Computed values

formula	symmetry	method	result
Ca2Au2Pb	P4/mbm	r2SCAN meta-GGA	solar absorptance α_s (flat surface) 33 %; plasmonic quality factor −ε_1/ε_2 at 300 nm 0.25; reflectivity R(λ = 300 nm) 41 %; light transmittance τ_v of a layer of thickness 10 nm under daylight illumination 26 %; reflectance contrast between polarisations at 300 nm 7 points
tetragonal Na₃Pt₂B	P4/mbm	r2SCAN meta-GGA	solar absorptance α_s (flat surface) 53 %; plasmonic quality factor −ε_1/ε_2 at 633 nm 0.33; reflectivity R(λ = 633 nm) 38 %; light transmittance τ_v of a layer of thickness 10 nm under daylight illumination 69 %; reflectance contrast between polarisations at 633 nm 22 points; plasma frequency anisotropy ω_p,mid/ω_p,max along the principal axes 1